Relaxed structures from a DFT study of Ga on Zr's site next to interstitial F in ZrO2 (P21/c)

They can include metastable forms, forms that only their symmetry keeps from distorting, and reference structures, such as a clean host or a free molecule. Many lattices were held, and may come from another functional. Learned potentials proposed many of the starting structures, and made any amorphous part.

A supercell with the defect (1 F, 1 Ga, 96 O and 47 Zr atoms, charge -1, net moment 1 μB), relaxed in HSE06:
145
Lattice="-4.2917 -10.4497 -5.2508 4.2917 -10.4497 5.2508 -11.1685 5.2249 5.2802" pbc="T T T"
Zr -3.372 -10.255 -3.717
O -4.939 -9.116 -2.744
O -4.493 -6.577 -2.471
O -4.509 -11.793 -2.429
O -2.596 -4.312 -1.85
O -2.618 -14.78 -1.825
O -2.606 -9.556 -1.822
O -7.749 -9.508 -1.831
Zr -6.065 -10.672 -1.473
Zr -6.034 -5.429 -1.502
Zr -3.814 -13.296 -1.069
Zr -3.804 -8.069 -1.081
Zr -8.953 -8.046 -1.082
O -2.088 -17.446 -0.814
O -2.105 -12.167 -0.768
O -12.458 -6.916 -0.759
O -2.097 -6.944 -0.766
O -7.27 -12.145 -0.733
O -7.261 -6.9 -0.748
O -0.225 -19.749 -0.158
O -5.374 -14.422 -0.098
O -0.25 -14.448 -0.13
O -10.528 -9.163 -0.117
O -5.371 -9.168 -0.094
O -0.188 -9.226 -0.128
O -10.535 -3.955 -0.106
O -0.238 -3.97 -0.116
O -5.344 -3.931 -0.132
O -10.099 -6.49 0.137
O -4.937 -11.726 0.17
O -4.925 -6.487 0.163
O -3.041 -13.982 0.807
O -3.023 -8.755 0.799
O -8.195 -8.725 0.806
O -13.375 -3.529 0.807
O -8.193 -3.519 0.792
O -3.023 -3.529 0.784
Zr -1.341 -18.098 1.114
Zr -6.502 -12.853 1.135
Zr -1.352 -12.837 1.136
Zr -11.659 -7.616 1.107
Zr -1.31 -7.643 1.124
Zr -11.664 -2.396 1.121
Zr -6.482 -2.391 1.118
Zr -6.505 -7.576 1.155
Zr -1.337 -2.382 1.174
Zr -4.241 -15.474 1.538
Zr 0.907 -15.477 1.519
Zr 1.05 -10.292 1.467
Zr -9.395 -10.231 1.532
Zr -9.408 -4.991 1.542
Zr -4.234 -4.994 1.547
Zr 0.911 -4.999 1.524
Zr -4.243 0.205 1.544
Zr -4.26 -10.214 1.553
O -2.532 -16.614 1.845
O -2.582 -11.363 1.849
O -7.694 -11.36 1.861
O -2.523 -6.153 1.861
O -12.829 -6.135 1.885
O -7.706 -6.097 1.877
O -7.696 -0.898 1.857
O -2.567 -0.932 1.941
O -5.804 -14.345 2.524
O -0.633 -14.343 2.489
O -0.552 -9.152 2.478
O -10.985 -9.1 2.515
O -5.829 -9.097 2.539
O -10.978 -3.874 2.521
O -5.8 -3.877 2.515
O -0.64 -3.906 2.533
O -5.795 1.344 2.5
O -5.358 -17.015 2.76
O -5.375 -11.791 2.791
O -0.302 -11.798 2.779
O -10.51 -11.732 2.791
O -10.501 -6.569 2.779
O -0.186 -6.609 2.763
O -5.378 -6.547 2.809
O -10.52 -1.317 2.786
O -5.361 -1.334 2.771
O 1.825 -9.693 3.312
O -8.624 -14.779 3.436
O -3.459 -14.769 3.416
O -8.653 -9.582 3.397
O -3.471 -9.515 3.41
O -8.644 -4.271 3.411
O -3.44 -4.307 3.413
O -8.642 0.935 3.437
Zr -6.936 -15.905 3.739
Zr -1.786 -10.674 3.737
Zr -1.747 -5.476 3.741
Zr -6.942 -0.202 3.735
Zr -12.093 -10.693 3.758
Zr -6.943 -10.678 3.762
Zr -12.067 -5.46 3.767
Zr -6.996 -5.417 3.838
Zr -12.085 -0.226 3.77
Zr 0.565 -13.226 4.142
Zr 0.548 -8.16 4.099
Zr -9.893 -8.133 4.138
Zr -9.857 -13.313 4.151
Zr -4.675 -13.289 4.171
Zr -4.702 -8.04 4.184
Zr -9.837 -2.802 4.18
Zr -4.661 -2.842 4.16
Zr -9.907 2.445 4.195
O -8.042 -7.173 4.324
O -8.14 -12.171 4.485
O -2.982 -12.149 4.489
O -2.974 -6.924 4.491
O -8.121 -1.695 4.468
O 2.203 -12.064 4.64
O -1.057 -9.183 5.104
O -6.199 -3.925 5.127
O -6.253 -9.182 5.178
O -10.958 -11.776 5.422
O -5.806 -11.721 5.41
O -0.636 -11.717 5.404
O -10.931 -6.557 5.408
O -0.612 -6.52 5.381
O -10.951 -1.271 5.412
O -5.787 -1.254 5.391
O -5.743 -6.554 5.468
O -10.871 3.857 5.545
O -8.179 -5.638 5.705
O -9.028 -8.878 5.953
O -3.879 -8.771 6.037
O 1.29 -8.818 5.985
O -9.065 1.701 6.049
O -3.893 -3.546 6.053
O -9.126 -3.376 6.121
Zr -7.416 -7.612 6.358
Zr -2.2 -7.612 6.355
Zr -7.342 -2.357 6.38
Zr -5.11 -10.205 6.811
Zr -5.16 -4.988 6.817
O -8.566 -11.383 7.142
O -3.44 -6.17 7.139
O -8.541 -0.863 7.11
F -9.113 -6.92 7.481
O -6.582 -3.744 7.713
O -6.661 -9.04 7.785
O -6.553 -6.414 8.104
Ga -7.841 -5.46 9.245
